According to EAM (force field), rhombohedral Au2Cu3 (R-3m) has an elastic constant C44 of 29.93 GPa, a Poisson's ratio (Hill average) of 0.402, a longitudinal speed of sound in a polycrystal of 3.587 km/s, a transverse speed of sound in a polycrystal of 1.454 km/s and an elastic Debye temperature of 202.2 K.
At the SevenNet-0 (machine-learned potential) level, trigonal BaLuO6I (P312) shows an elastic constant C44 of 29.15 GPa, a Poisson's ratio (Hill average) of 0.307, a longitudinal speed of sound in a polycrystal of 4.362 km/s, a transverse speed of sound in a polycrystal of 2.300 km/s and an elastic Debye temperature of 298.1 K.
According to PET-OMat-S (machine-learned potential), tetragonal Ti2CoAl5 (P4/mmm) has an elastic constant C44 of 89.66 GPa, a Poisson's ratio (Hill average) of 0.246, a longitudinal speed of sound in a polycrystal of 7.246 km/s, a transverse speed of sound in a polycrystal of 4.208 km/s and an elastic Debye temperature of 565.1 K.
According to PET-MAD-S 1.6 (machine-learned potential), tetragonal LaLu2Co2B2O3 (I4/mmm) has an elastic constant C44 of 65.22 GPa, a Poisson's ratio (Hill average) of 0.258, a longitudinal speed of sound in a polycrystal of 5.181 km/s, a transverse speed of sound in a polycrystal of 2.960 km/s and an elastic Debye temperature of 424.6 K.
At the MACE-MPA-0 (machine-learned potential) level, Pd5Pt (P-62m) (on the lattice of Pd5Ni) shows an elastic constant C44 of 52.03 GPa, a Poisson's ratio (Hill average) of 0.371, a longitudinal speed of sound in a polycrystal of 4.557 km/s, a transverse speed of sound in a polycrystal of 2.063 km/s and an elastic Debye temperature of 281.7 K.
At the MACE-MPA-0 (machine-learned potential) level, tetragonal LiBa2CuO4 (P4/mmm) shows an elastic constant C44 of 40.08 GPa, a Poisson's ratio (Hill average) of 0.300, a longitudinal speed of sound in a polycrystal of 4.874 km/s, a transverse speed of sound in a polycrystal of 2.603 km/s and an elastic Debye temperature of 344.2 K.
According to PET-OMat-S (machine-learned potential), trigonal CoNi2InSb (P3m1) has an elastic constant C44 of 52.11 GPa, a Poisson's ratio (Hill average) of 0.327, a longitudinal speed of sound in a polycrystal of 4.675 km/s, a transverse speed of sound in a polycrystal of 2.370 km/s and an elastic Debye temperature of 315.8 K.
At the PET-MAD-S 1.6 (machine-learned potential) level, tetragonal La3O4At (P4/mmm) shows an elastic constant C44 of 21.27 GPa, a Poisson's ratio (Hill average) of 0.248, a longitudinal speed of sound in a polycrystal of 3.677 km/s, a transverse speed of sound in a polycrystal of 2.128 km/s and an elastic Debye temperature of 253.7 K.